Simulation summary

| crystal | symmetry | theory | remark | mixing energy relative to Ba$_3$Al$_2$O$_6$ and Ba$_3$Sc$_2$O$_6$ in the I4/mmm structure [meV atom⁻¹] |
|---|---|---|---|---|
| orthorhombic AlSc$_3$Ba$_6$O$_{12}$ | No. 38 | HSE06 | doubtful: it includes the strain energy of another functional's geometry | 0.860 |
| orthorhombic AlScBa$_3$O$_6$ | No. 63 | PBEsol | - | -15.95 |